We ran DFT (r2SCAN) on Li2FeAuAs2 (space group P-4m2) and found that its largest atomic moment is 3.21 μB, its magnetisation is 0.00 T and its lead of parallel spins over the best other order is -237 meV per magnetic atom.
We ran r2SCAN+rVV10 on NaOsWO6 (space group P21/m) and found that its largest atomic moment is 0.77 μB, its magnetisation is 0.00 T, its size of the spin polarisation at Fermi level is 0.0 % and its lead of parallel spins over the best other order is -90 meV per magnetic atom.
When Rb2MnO3 (space group Cmcm) is calculated with r2SCAN+U, the largest atomic moment is 2.41 μB, the magnetisation is 0.00 T and the lead of parallel spins over the best other order is -11.5 meV per magnetic atom.
When AcBeSi (space group P6_3/mmc) is calculated with DFT (r2SCAN), the largest atomic moment is 0.14 μB, the magnetisation is 0.10 T, the size of the spin polarisation at Fermi level is 24 % and the lead of parallel spins over the best other order is 27 meV per magnetic atom.
When Na4CuMn5O10 (space group C2/m) is calculated with DFT (r2SCAN), the largest atomic moment is 3.23 μB, the magnetisation is 0.00 T and the lead of parallel spins over the best other order is -68 meV per magnetic atom.
Measurements on NiFeCrO4 (Fd-3m) find a saturation moment per atom of 0.11 μB (per formula unit, saturation at 0 K, magnetization). When NiFeCrO4 (space group Imma) is calculated with r2SCAN+U, the largest atomic moment is 3.73 μB, the magnetisation is 0.00 T and the lead of parallel spins over the best other order is -145.2 meV per magnetic atom.
When SrCaMn2O6 (space group P312) is calculated with r2SCAN+U, the largest atomic moment is 2.58 μB, the magnetisation is 0.00 T and the lead of parallel spins over the best other order is -88 meV per magnetic atom.
When KMnCl4 (space group R-3) is calculated with r2SCAN+U, the largest atomic moment is 3.78 μB, the magnetisation is 0.28 T and the lead of parallel spins over the best other order is 23 meV per magnetic atom.